## SnSeS in #24
HSE results
remark: doubtful: it includes the strain energy of another functional's geometry
energy of mixing ΔE$_{mix}$ (reference states: SnSe$_{2}$ and SnS$_{2}$, both in space group I-42d): 2.235 meV atom⁻¹